HSE06 with spin-orbit coupling where it matters, at 300 K gives Be2MgSe3 (Imm2) a HSE06 density-of-states hole mass mdh of 0.77 m0.

HSE06 with spin-orbit coupling where it matters, at 300 K predicts that Be3CdTe4 (I-42m) has a HSE06 density-of-states hole mass mdh of 0.34 m0.

HSE06 with spin-orbit coupling where it matters, at 300 K predicts that GaAlSb2 (P-4m2) has a HSE06 density-of-states hole mass mdh of 0.47 m0.

HSE06 with spin-orbit coupling where it matters, at 300 K predicts that Mg3Be4Te7 (C2) has a HSE06 density-of-states hole mass mdh of 0.62 m0.

HSE06 with spin-orbit coupling where it matters, at 300 K predicts that SnCdCu2Se2S2 (C2) has a HSE06 density-of-states hole mass mdh of 1.03 m0.

HSE06 with spin-orbit coupling where it matters, at 300 K gives magnesium germanium nitride (I-42d) a HSE06 density-of-states hole mass mdh of 1.05 m0.

HSE06 with spin-orbit coupling where it matters, at 300 K gives ordered Mg0.2Hg0.8S (I-4m2) a HSE06 density-of-states hole mass mdh of 1.32 m0.

HSE06 with spin-orbit coupling where it matters, at 300 K gives CaBePH (P3m1) a HSE06 density-of-states hole mass mdh of 0.45 m0.

HSE06 with spin-orbit coupling where it matters, at 300 K gives Ag2BeSiSe4 (I-4) a HSE06 density-of-states hole mass mdh of 0.88 m0.

HSE06 with spin-orbit coupling where it matters, at 300 K predicts that Ga4BeP4Se (Pmn21) (carriers: holes) has a HSE06 density-of-states hole mass mdh of 0.71 m0.

HSE06 with spin-orbit coupling where it matters, at 300 K gives GaInZnP4H4 (P-421m) a HSE06 density-of-states hole mass mdh of 2.26 m0.

HSE06 with spin-orbit coupling where it matters, at 300 K predicts that ordered Mg0.5Zn0.5BeSe1.5S0.5 (Pm) has a HSE06 density-of-states hole mass mdh of 0.66 m0.

HSE06 with spin-orbit coupling where it matters, at 300 K gives CuAlSiTe4 (Pc) (carriers: holes) a HSE06 density-of-states hole mass mdh of 0.43 m0.

HSE06 with spin-orbit coupling where it matters, at 300 K gives CaAl2Si2-type Mg2BaAs2 a HSE06 density-of-states hole mass mdh of 0.61 m0.